compound, system, functional, remark, result
amorphous In-Ga-Zn oxide (In:Ga:Zn = 1:2:1), "Ga atom (bonded to 4 O; 3.75 Å from the defect) at interstitial H (charge -1; as a hydroxyl; nearest metals Zn at 2.3 Å, Zn at 2.4 Å, Zn at 2.6 Å, Ga at 2.8 Å and Ga at 3.5 Å)", LAK on r2SCAN geometries, "such values missed their lab check; a learned potential made the glass; metals trap two of the electrons, and in HSE06 such forms are almost never as stable as charge +1; includes a lasting rearrangement of the glass", ⁷¹Ga quadrupole coupling C_Q (eQV_zz/h) 15.6 MHz
amorphous 5:1:3 indium-gallium-zinc oxide, "Ga atom (bonded to 4 O; 3.16 Å from the defect) at an O vacancy (charge 0; the missing O was bonded to 2 In, 1 Ga and 1 Zn; nearest metals In at 1.7 Å, In at 1.9 Å, Zn at 2.6 Å, Ga at 3.2 Å and Ga at 3.3 Å)", LAK on r2SCAN geometries, such values missed their lab check; a learned potential made the glass, ⁷¹Ga quadrupole coupling C_Q (eQV_zz/h) 14.9 MHz
a-Ga-Zn-O (cation ratio Ga:Zn = 5:1), "Ga atom (bonded to 4 O at 1.80 to 1.88 Å) (the higher in coupling of 2 such), melt-quench model no. 4, without defects", HSE06 on r2SCAN geometries, such values missed their lab check; a learned potential made the glass, ⁷¹Ga quadrupole coupling C_Q (eQV_zz/h) 28.0 MHz
a-In-Ga-O (cation ratio In:Ga = 1:5), "Ga atom (bonded to 4 O; to 5 O without the defect; 3.85 Å from the defect) at an O vacancy holding one H (charge -1; as H on metal; the missing O was bonded to 3 Ga; nearest metals Ga at 2.0 Å, Ga at 2.2 Å, Ga at 2.2 Å, Ga at 3.4 Å and In at 3.5 Å)", r2SCAN, "such values missed their lab check; a learned potential made the glass; it may ionize in a larger cell; metals trap two of the electrons, and in HSE06 such forms are almost never as stable as charge +1", ⁷¹Ga quadrupole coupling C_Q (eQV_zz/h) 29.9 MHz; quadrupolar asymmetry parameter ηQ 0.24
amorphous In-Ga-Zn oxide (In:Ga:Zn = 1:4:1), "Ga atom (bonded to 5 O; 2.91 Å from the defect) at an O vacancy holding two H (charge +2; as one H on metal and a hydroxyl; the missing O was bonded to 1 In, 1 Ga and 1 Zn; nearest metals Ga at 2.1 Å, Zn at 2.2 Å, In at 2.7 Å, Ga at 2.8 Å and Zn at 3.1 Å)", LAK on r2SCAN geometries, such values missed their lab check; a learned potential made the glass, ⁷¹Ga quadrupole coupling C_Q (eQV_zz/h) -15.1 MHz
amorphous In-Ga oxide (In:Ga = 1:2), "Ga atom (with a share of the trapped electrons; neighbours O at 1.84, 1.92 and 1.93 Å; nearest metal In at 2.60 Å; 3.58 Å from the defect) at interstitial H (charge -1; as a hydroxyl; nearest metals Ga at 2.4 Å, Ga at 2.5 Å, Ga at 2.6 Å, Ga at 2.6 Å and In at 2.8 Å)", HSE06 on r2SCAN geometries, "such values missed their lab check; a learned potential made the glass; metals trap two of the electrons, and in HSE06 such forms are almost never as stable as charge +1; includes a lasting rearrangement of the glass", ⁷¹Ga quadrupole coupling C_Q (eQV_zz/h) -21.7 MHz; quadrupolar asymmetry parameter ηQ 0.32
amorphous 2:3:1 indium-gallium-zinc oxide, "Ga atom (bonded to 4 O; 3.50 Å from the defect) at an O vacancy holding one H (charge +1; as H on metal; the missing O was bonded to 1 In and 2 Ga; nearest metals Ga at 1.6 Å, In at 2.5 Å, Ga at 2.8 Å, Ga at 2.8 Å and In at 3.2 Å)", HSE06 on r2SCAN geometries, "such values missed their lab check; a learned potential made the glass; includes a lasting rearrangement of the glass; the sign means little, as η is near 1", ⁷¹Ga quadrupole coupling C_Q (eQV_zz/h) 9.1 MHz
a-Ga-Zn-O (cation ratio Ga:Zn = 2:1), "Ga atom (bonded to 4 O; 3.49 Å from the defect) at an O vacancy holding one H (charge -1; as H on metal; the missing O was bonded to 3 Ga; nearest metals Ga at 1.6 Å, Ga at 1.7 Å, Ga at 2.2 Å, Zn at 3.3 Å and Ga at 3.5 Å)", r2SCAN, such values missed their lab check; a learned potential made the glass; metals trap two of the electrons, ⁷¹Ga quadrupole coupling C_Q (eQV_zz/h) 30.6 MHz; quadrupolar asymmetry parameter ηQ 0.55
Ga2O3 in the amorphous phase, "Ga atom (bonded to 5 O at 1.88 to 2.00 Å) (the higher in coupling of 2 such), melt-quench model no. 5, without defects", r2SCAN, "such values missed their lab check; a learned potential made the glass; the sign means little, as η is near 1", ⁷¹Ga quadrupole coupling C_Q (eQV_zz/h) 20.7 MHz; quadrupolar asymmetry parameter ηQ 0.97
amorphous 3:2:1 indium-gallium-zinc oxide, "Ga atom (bonded to 4 O; 2.29 Å from the defect) at interstitial H (charge -1; as H on metal; nearest metals In at 1.8 Å, Ga at 1.9 Å, Ga at 2.3 Å, In at 2.6 Å and Ga at 3.7 Å)", LAK on r2SCAN geometries, such values missed their lab check; a learned potential made the glass; usually not the lowest form at this charge; includes a lasting rearrangement of the glass, ⁷¹Ga quadrupole coupling C_Q (eQV_zz/h) 18.7 MHz
a-Ga-Zn-O (cation ratio Ga:Zn = 1:2), "Ga atom (neighbours O at 1.79, 1.80, 1.85 and 1.87 Å; nearest metal Zn at 3.21 Å; 2.52 Å from the defect) at interstitial H (charge +1; as a hydroxyl; nearest metals Zn at 2.5 Å, Ga at 2.5 Å, Zn at 2.6 Å, Zn at 2.9 Å and Zn at 3.1 Å)", LAK on r2SCAN geometries, such values missed their lab check; a learned potential made the glass, ⁷¹Ga quadrupole coupling C_Q (eQV_zz/h) -11.9 MHz; quadrupolar asymmetry parameter ηQ 0.88
amorphous 2:1:2 indium-gallium-zinc oxide, "Ga atom (bonded to 4 O; 3.16 Å from the defect) at two interstitial H from a split H2 (charge 0; as one H on metal and a hydroxyl; the metals nearest to either H are Zn at 1.6 Å, In at 2.7 Å, In at 2.8 Å, Zn at 2.8 Å and In at 3.1 Å)", r2SCAN, "such values missed their lab check; a learned potential made the glass; the sign means little, as η is near 1", ⁷¹Ga quadrupole coupling C_Q (eQV_zz/h) 18.0 MHz; quadrupolar asymmetry parameter ηQ 0.99
a-In-Ga-O (cation ratio In:Ga = 1:1), "Ga atom (bonded to 3 O and 1 H; to 4 O without the defect; 1.75 Å from the defect) at an O vacancy holding two H (charge +2; as one H on metal and a hydroxyl; the missing O was bonded to 3 Ga; nearest metals Ga at 1.9 Å, Ga at 2.0 Å, Ga at 2.4 Å, In at 3.3 Å and Ga at 3.3 Å)", HSE06 on r2SCAN geometries, such values missed their lab check; a learned potential made the glass, ⁷¹Ga quadrupole coupling C_Q (eQV_zz/h) 28.2 MHz
a-Ga-Zn-O (cation ratio Ga:Zn = 1:1), "Ga atom (bonded to 4 O; 3.81 Å from the defect) at an O vacancy holding one H (charge -1; as H on metal; the missing O was bonded to 2 Ga and 1 Zn; nearest metals Ga at 1.2 Å, Ga at 1.8 Å, Zn at 2.1 Å, Ga at 3.4 Å and Ga at 3.7 Å)", HSE06 on r2SCAN geometries, such values missed their lab check; a learned potential made the glass; metals trap two of the electrons, ⁷¹Ga quadrupole coupling C_Q (eQV_zz/h) 15.1 MHz
amorphous In-Ga-Zn oxide (In:Ga:Zn = 1:1:2), "Ga atom (bonded to 4 O; 2.27 Å from the defect) at interstitial H (charge -1; as a hydroxyl; nearest metals Ga at 2.3 Å, Zn at 2.4 Å, In at 3.0 Å, Ga at 3.1 Å and In at 3.1 Å)", r2SCAN, "such values missed their lab check; a learned potential made the glass; it may ionize in a larger cell; metals trap two of the electrons, and in HSE06 such forms are almost never as stable as charge +1", ⁷¹Ga quadrupole coupling C_Q (eQV_zz/h) 15.0 MHz; quadrupolar asymmetry parameter ηQ 0.82
amorphous 10:1:1 indium-gallium-zinc oxide, "Ga atom (with a share of the trapped electrons; neighbours O at 1.82, 1.85 and 1.88 Å; nearest metal In at 2.69 Å; 4.02 Å from the defect) at interstitial H (charge -1; as a hydroxyl; nearest metals In at 2.6 Å, In at 2.6 Å, In at 2.8 Å, In at 2.9 Å and Zn at 2.9 Å)", LAK on r2SCAN geometries, "such values missed their lab check; a learned potential made the glass; metals trap two of the electrons, and in HSE06 such forms are almost never as stable as charge +1; includes a lasting rearrangement of the glass", ⁷¹Ga quadrupole coupling C_Q (eQV_zz/h) 14.2 MHz; quadrupolar asymmetry parameter ηQ 0.29